First-principles data

formula, system, method, remark, result
Pt(CH2CHCH2)(CH2CCH2)(a) → Pt(CH2CHCH2)(a) + CH2CCH2(a) on the platinum (111) surface, -, optB88-vdW//rev-vdW-DF2, this method puts whole depositions too far uphill, reaction energy (each species adsorbed separately) 0.00 eV
bare Ru(0001), "reaction [C4H9O3P]H* + HfCp(NMe2)3 → [C4H9O3P]Hf(C5H5)(NMe2)2* + HNMe2 (HfCp(NMe2)3 = (cyclopentadienyl)tris(dimethylamido)hafnium) at a full inhibitor layer of butylphosphonic acid (bound by BuPO3H2 → PC4H10O3* + ½ H2; 5.7 per nm²), less one molecule per cell,, 1.57 nm² cell", r2SCAN+rVV10, not checked against measurements; a spectator ligand has slipped on or left its metal; the reference layer relaxed to a lower form; the separated products may be too high, reaction energy (from the separated reactants to the separated products) 1.53 eV
the reaction CH3CHCH2* → CH3CHCH* + H* on Mo/N-terminated β-Mo2N(001), -, RPBE//rev-vdW-DF2, not checked against measurements, reaction energy (each species adsorbed separately) -0.03 eV
the reaction CH3CH(CH3)NC(CH3)NC(CH2)CH2* + O* → CH3CH(CH2)NC(CH3)NC(CH2)CH2* + OH* on Cu(111), -, optB88-vdW//rev-vdW-DF2, not checked against measurements, reaction energy (each species adsorbed separately) 0.21 eV
α-quartz SiO2(10-10) with 7.6 vicinal silanols per nm², "reaction O-H* + SiMe3(NMe2) → O-SiMe3* + HNMe2 (first ligand exchange), 1.31 nm² supercell", RPBE//r2SCAN+rVV10, not checked against measurements; other bonds change too, "reaction energy (from the separated reactants to the separated products) -0.24 eV; reaction energy (from the separated reactants to the adsorbed products, before desorption) -0.49 eV; desorption energy of the gaseous product 0.25 eV"
hydrogenated amorphous SiCN with 39 atomic percent hydrogen (simulated as Si36N22C28H54), "reaction Si-C + HCl → Si-Cl + H-C of one molecule with one Si-C bond, at a representative 1.85 Å Si–C bond, attacked Si coordinated by 1 H, 1 N and 2 C, leaving C by 1 H and 3 Si at 106°, 110° and 116° to the bond", rev-vdW-DF2 on r2SCAN+rVV10 geometries, the same calculation in r2SCAN+rVV10 missed its lab check on reaction energies; the glass is a bond-switching model, "reaction energy (from the free gas and the empty glass, negative if favourable) 0.87 eV"
CH3C(O)CHCC_ads → CH2C(O)CHCC_ads + H_ads on silicon-terminated CoSi2(111), -, r2SCAN+rVV10//rev-vdW-DF2, not checked against measurements; the surface itself rearranges, reaction energy (each species adsorbed separately) 0.32 eV
the reaction cyclo[CCHCHCHCH]* → cyclo[CCCHCHCH]* + H* on Al/Rh-terminated RhAl(110), -, r2SCAN+rVV10//rev-vdW-DF2, not checked against measurements, reaction energy (each species adsorbed separately) -0.29 eV
β-ZrF4(100) surface, "ligand transfer F* + SiCl4 → Cl* + SiFCl3, which hands Cl to a top Zr atom (originally bonded to 6 F), 1.54 nm² supercell", rev-vdW-DF2//r2SCAN+rVV10, not checked against measurements; the product has a lower form, reaction energy (from the separated reactants to the separated products) 0.14 eV; desorption energy of the gaseous product 0.54 eV
H-covered Si(001)-2×1 with unrebonded SB steps, "reaction H* + H* → H2(g) (recombinative desorption) at two neighbouring atoms of a step's edge (Si-H and Ge-H), 4.73 nm² cell", r2SCAN+rVV10, "not checked against measurements; a state with two lone dangling bonds may have a lower, spin-polarized form", "reaction energy (to the adsorbed products, before desorption) 2.20 eV"
bare tungsten(110), "reaction MoF6 → MoF4* + F* + F*, surface cell area 1.13 nm²", RPBE//r2SCAN+rVV10, not checked against measurements, "reaction energy (from the separated reactants to the adsorbed products, with the surface annealed) -3.33 eV"
scission of CHNH2* into CNH2* and H* on the (011) face of PtSi terminated by Si (axes b < a < c), -, optB88-vdW//rev-vdW-DF2, not checked against measurements; the surface itself rearranges, reaction energy (each species adsorbed separately) 0.38 eV